Computed values

- (001)-oriented Hf5TaRu6 surface [Immm, no. 71], 20.3 Å thick: SG4 workfunction 4.19 eV
- Ba3FeTa2O9 [P-3m1, no. 164], neutral iron on the tantalum site (FeTa), 30-atom supercell: r2SCAN mean density of states in a window of roughly ±0.4 eV centred on EF 0.033 states/eV per atom, spin polarization around the Fermi energy -0.77 %, total magnetization of the cell 15 μ_B, highest spin magnetic moment among all atomic sites 4.058 μ_B
- Ti4SnTe8 [R-3m, no. 166], neutral nitrogen interstitial (N_i), relative to the pure elements, supercell of 26 atoms: HSE06 (remark: doubtful: it includes the strain energy of another functional's geometry) E_f -1.08 eV
- In5S8 [I-4m2, no. 119], cadmium-for-indium substitution (CdIn) (4-fold site), sublattice concentration 1/10: PBEsol mean density of states in a window of roughly ±0.4 eV centred on EF 0.790 states/eV per atom
- (001)-oriented UTcC2 surface [Pnma, no. 62], 16.4 Å thick: HSEsol calculated electronic band gap 0.00 eV
- (100)-oriented YbCu2Si2 surface [I4/mmm, no. 139], 5.9 Å thick: r2SCAN+SOC (remark: doubtful: it includes the strain energy of another functional's geometry) γ_surf 1.66 J/m^2
- calcium metagermanate (CaGeO3) [R-3, no. 148], neutral calcium monovacancy (VCa), 40-atom supercell: MS1 total magnetization of the cell 2 μ_B, highest spin magnetic moment among all atomic sites 0.376 μ_B
- TiTaB3 [Cmcm]: optB88-vdW calculated electronic band gap 0.00 eV
- MgFe2 [P63/mmc, no. 194]: HSE06 total magnetic moment per atom 1.75 μB per atom
- Cd3ZnSe2Te2 [Pm, no. 6], iodine-for-selenium substitution (ISe) (next to 3 Cd and 1 Zn), sublattice concentration 1/8: r2SCAN+SOC (remark: doubtful: it includes the strain energy of another functional's geometry) energy of substitution 1.39 eV
- Fe3Co2Pd [P4/mmm, no. 123]: SevenNet-0 (machine-learned potential) V/N 12.4 Å^3/atom
- ordered GaP0.25As0.75 [Cm, no. 8], carbon-for-arsenic substitution (CAs) (site 6 of 6), sublattice concentration 1/12: r2SCAN unit-cell edge length a 25.75 Å, b 3.910 Å, c-axis lattice parameter 6.782 Å, ⟨d⟩ from the doped site to its 4 NNs 2.042 Å, relative change in mean atomic volume -3.753 %